Simulation summary

gaseous Ni(EtCp)F⁺, cation of: (ethylcyclopentadienyl)fluoronickel by ωB97M-V//ωB97X-D3(BJ) (remark: spin-contaminated) -> ground-state spin multiplicity 2
amorphous TiO2, one H2O molecule, at one cell's lowest site, centred 1.9 Å from the nearest atom of the undisturbed glass, closest contact H to O 1.45 Å by r2SCAN+rVV10 (remark: not checked against measurements; a learned potential made the glass; for the intact gas, which may also react with the glass) -> solution energy (from the free gas, negative if bound) -0.72 eV, zero-point correction to the solution energy 0.12 eV
pristine Ru(0001), MoO2Cl2 adsorbed on a full inhibitor layer of butylphosphonic acid (bound by BuPO3H2 → PC4H10O3* + ½ H2; 5.7 per nm²), 1.57 nm² cell by optB88-vdW//r2SCAN+rVV10 (remark: not checked against measurements; the adsorbed precursor is ionized, so this holds only at about one per cell; the reference layer relaxed to a lower form) -> molecular adsorption energy (negative if bound) -0.91 eV
amorphous SiO2 with 4.1 OH per nm², reaction O-H* + MoF6 → O-MoF5* + HF at a full inhibitor layer of ethanol (bound by EtOH + OH* → C2H5O* + H2O; 3.4 per nm²), less one molecule per cell,, 1.45 nm² cell, gas at 10 Pa by transition-state theory on optB88-vdW//r2SCAN+rVV10 (remark: not checked against measurements; one patch of a glass that a learned potential made; the slab has a lower form; with estimated vibrations) -> Arrhenius activation energy of the reaction from the adsorbed state (400 °C) 0.63 eV, log10 of the rate constant of the reaction from the adsorbed state in s⁻¹ (400 °C) 5.8, log10 of the reverse rate constant in s⁻¹ (400 °C) 12.1, log10 of the reaction probability per collision (400 °C) -7.3
freestanding HfO2 membrane with (001) faces and 8 cation layers, derived from the polar oIII polymorph (Pca2_1), polar axis c, with 1 × (OH⁻ added on the positive face and H⁺ added on the negative face) per 26 Å² cell by r2SCAN+rVV10 (remark: not checked against measurements) -> surface energy (mean of both faces, relative to the crystal and free H2O at 0 K) 1.57 J/m2, energy relative to the bulk monoclinic (P21/c) phase and free H2O at 0 K 365.6 meV per cation, energy of the crystal that it was cut from relative to the bulk monoclinic (P21/c) phase 44.8 meV per cation
amorphous indium gallium zinc oxide with an atomic ratio of In:Ga:Zn = 3:1:2, In atom (with a share of the trapped electrons; neighbours O at 2.15, 2.22 and 2.49 Å; nearest metal Zn at 2.96 Å; 3.93 Å from the defect) at interstitial H (charge -1; as a hydroxyl; nearest metals Zn at 2.4 Å, Zn at 2.4 Å, Zn at 2.6 Å, In at 2.6 Å and In at 2.7 Å) by DFT (r2SCAN) (remark: not checked against measurements; a learned potential made the glass; it may ionize in a larger cell; metals trap two of the electrons, and in HSE06 such forms are almost never as stable as charge +1; without the cell's charged background, about 0.2 eV higher per unit of positive charge; with the core hole its sign may differ) -> initial-state In 1s binding-energy shift (relative to its element's mean in the defect-free film) 0.02 eV, initial-state In 1s binding-energy shift (relative to the same atom without the defect) -0.29 eV
Cl-adsorbed cubic TaN(100) (θ = 15.6 Cl/nm², initially adsorbate-free surface), removal of one surface atom as TaCl5(g), 0.77 nm² cell by rev-vdW-DF2//r2SCAN+rVV10 (remark: not checked against measurements; a rebuilt layer, which a real surface needn't reach; an upper bound; r2SCAN+rVV10's magnetism here may be an artefact; the slab may be too thin; the starting surface has a lower form) -> removal energy (at the easiest site found, with any ligands taken from the surface) 6.15 eV
MoOCl + F⁻ channel of DEA to gaseous MoOFCl by r2SCAN-D4//ωB97X-D3(BJ) (remark: not checked against measurements) -> thermochemical threshold energy at 0 K 2.39 eV
InGaZnO4 (amorphous, low density, 4.75 g/cm³), O atom (bonded to 1 In, 1 Ga and 1 Zn; 3.27 Å from the defect) at an O vacancy holding one H (charge -1; as H on metal; the missing O was bonded to 1 Ga and 3 Zn; nearest metals Ga at 1.7 Å, Zn at 1.8 Å, Zn at 2.1 Å, Ga at 3.7 Å and In at 3.7 Å) by HSE06 on r2SCAN geometries (remark: such values missed their lab check; a learned potential made the glass; it may ionize in a larger cell; metals trap two of the electrons, and in HSE06 such forms are almost never as stable as charge +1) -> quadrupole coupling C_Q of ¹⁷O -3.40 MHz
bare CoSi2(111) slab whose topmost trilayer is Si–Co–Si, C atom (bonded to 3 C and Pt) of intact adsorbed Pt(MeCp)Me3, coverage 0.91 per nm² by RPBE ΔSCF on r2SCAN+rVV10 geometries (remark: its lab check passed, but had no case like this) -> core-level C 1s binding energy (from the Fermi level, calibrated to one measured line) 285.06 eV
the gas-phase dissociation WSF3 → WSF2 + F by CCSD(T)//ωB97X-D3(BJ) (remark: not checked against measurements; some of this molecule's thresholds have a large triples correction) -> bond dissociation energy at 0 K 4.76 eV
cubic Li2AgSn (space group #225), r2SCAN structure by LAK (remark: the lattice has imaginary phonons at 295 K in one or more functionals) -> mean Fermi velocity 10.9 ×10⁵ m/s